First-principles data

At the DFT-r2SCAN level, cubic ordered Mg0.75Hg0.25Se (space group P-43m) (under biaxial strain of +2.4% in the (111) plane, other dimensions fixed) shows an average nearest-neighbor distance of 2.616 angstrom, a shortest Se–neighbor distance in the first coordination shell of 2.599 angstrom and a longest Se–X distance (X = first-shell neighbor) of 2.725 angstrom.